Simulation summary

r2SCAN+rVV10 run on amorphous SiO₂ with a surface F coverage of 4.1 nm⁻², etch step (*O)3SiF + HF(g) → (*O)2SiF2 + *OH (HF breaking the Si-O back bond), Si site with initial bond lengths Si-F 1.56 Å and Si-O 1.61, 1.62, 1.64 Å, breaking the 1.64 Å bond, 1.45 nm² cell (remark: one patch of a glass that a learned potential made; one site of one small amorphous model; the surface is metastable, as it has a lower form) finished: bond length d_Si–F in the product for the bond formed in the reaction = 1.57 angstrom, bond length d_O–H in the product for the bond formed in the reaction = 0.96 angstrom